When a surface Si atom (bonded to 3 Si, and to F of the adsorbate; 2.0 Å below the adsorbate-free surface's top heavy atom) beside reacted ClF3 (split into ClF (with no bond to the surface), CH3F (with CH3 from the slab, with no bond to the surface) and F (on Si)) on Si(111), with one CH3 on each top Si atom (coverage 0.87 per nm²) is calculated with r2SCAN ΔSCF on r2SCAN+rVV10 geometries (remark: other products may be lower), the binding energy E_b of the silicon 2p3/2 level with respect to the vacuum level of the surface without adsorbates (calibrated to one measured line) is 104.25 eV, the binding energy offset of the silicon 2p3/2 photoemission peak from the substrate's own peak is 1.20 eV, the initial-state contribution to the Si 2p3/2 core-level shift relative to the substrate peak is 0.84 eV and the final-state contribution to the Si 2p3/2 core-level shift relative to the substrate peak is 0.36 eV.
We ran PBEsol ΔSCF on r2SCAN+rVV10 geometries on a surface Si atom (bonded to 3 Ge, and to F of the adsorbate; 3.3 Å below the adsorbate-free surface's top heavy atom) beside reacted ClF3 (split into Cl (on Si) and 3 × F (on Si)) on Si0.5Ge0.5(100)-(2×1), with one Cl on each dimer atom (coverage 0.82 per nm²) (remark: one random arrangement of the alloy; other products may be lower) and found that its binding energy E_b of the silicon 2p3/2 level with respect to the vacuum level of the surface without adsorbates (calibrated to one measured line) is 106.25 eV and its binding energy offset of the silicon 2p3/2 photoemission peak from the substrate's own peak is 0.89 eV.
We ran PBEsol ΔSCF on r2SCAN+rVV10 geometries on a surface Si atom (bonded to 3 O and F, and to O of the adsorbate; 1.3 Å below the adsorbate-free surface's top heavy atom) beside intact adsorbed AlMe2(OiPr) on (101) face of alpha-cristobalite (SiO₂) bearing 4.9 fluorine atoms per square nanometer (at a coverage of 0.61/nm²) (remark: its lab check passed, but had no case like this) and found that its binding energy E_b of the silicon 2p3/2 level with respect to the vacuum level of the surface without adsorbates (calibrated to one measured line) is 109.60 eV and its binding energy offset of the silicon 2p3/2 photoemission peak from the substrate's own peak is 0.10 eV.
We ran PBEsol ΔSCF on r2SCAN+rVV10 geometries on a surface Si atom (bonded to 4 Ti and 3 Si, and to Sn of the adsorbate; level with the adsorbate-free surface's top heavy atom) beside intact adsorbed Sn(NMe2)4 on clean C54 TiSi₂(001) surface (at a coverage of 0.64/nm²) (remark: its lab check passed, but had no case like this; the thin slab distorts; the surface is metastable, as it has a lower form; partly dissociated, with a bond stretched by over 18%; at best metastable, as a reacted form is lower) and found that its Si 2p3/2 binding energy (referenced to the Fermi level, calibrated to one measured line) is 99.34 eV and its binding energy offset of the silicon 2p3/2 photoemission peak from the substrate's own peak is 0.18 eV.